V2WGe2Si4 [C222] / BEEF-vdW / volume 14 Å³/atom
Ag2GaBS4 [I-4] / mBEEF / volume 19 Å³/atom
CdHg2TeSSe [P21] / Stillinger-Weber (force field) / volume 29 Å³/atom
Ca2Pb3O8 [C2/m], at 15 GPa / DFT (PBEsol) / volume 13 Å³/atom
SrAuIn2Ge [I4mm], +0.5% uniaxial strain along [110] / DFT (PBEsol) / volume 24 Å³/atom
B2PAs [P-4m2], at 8 GPa / GFN1-xTB (tight binding) / volume 12 Å³/atom
Hg2Ge2Sb3As [C2] / r2SCAN meta-GGA / volume 30 Å³/atom
Cu2InGaSe2S2 [Fmm2] / DFT (PBEsol) / volume 21 Å³/atom